1. NiHg2S (No. 160): r2SCAN meta-GGA largest atom-resolved magnetic moment 0.87 Bohr magnetons, Js 0.00 T, Fermi-level spin polarization magnitude 0.00 %, energetic preference for ferromagnetism over the lowest-lying alternative ordering -25 meV per magnetic atom